Simulation summary

Calculations on Na2NiCl4 (space group I4_1/amd) (spins alternating (001) planes) with hybrid DFT (HSE06) yield a magnetic moment per atom of 0.0 μB/atom.